Within r²SCAN+rVV10 with HSE06 band edges, P63/mmc Os(10-11) on F-43m GaP(110) (remark: this method failed a lab check: a barrier's change between two metals on one substrate) is found to have a Φ_Bn of 0.944 eV and a Φ_Bp of 1.27 eV. P-3m1 Ge2As2Te5(0001) on Pnma BaCu2Se2(101) was studied in r²SCAN+rVV10, where its interfacial work of separation equals 0.430 J/m² and its shortest nearest-neighbor distance across the interface equals 2.58 Å. Within r²SCAN+rVV10 with HSE06 band edges, the orthorhombic Al4CO4(110)/cubic Si(111) heterointerface is found to have a valence band offset of the film with respect to the substrate of -1.75 eV and a conduction band offset of the film with respect to the substrate of 2.34 eV. Within a dielectric-dependent hybrid + SOC, the KTaO3–K0.5Na0.5Ta0.25Sb0.75O3 heterointerface grown on SrTiO3(001) is found to have a valence band offset of the first layer with respect to the second layer of 0.415 eV, a theoretical energy gap of the first layer of 3.85 eV and a theoretical energy gap of the second layer of 3.97 eV.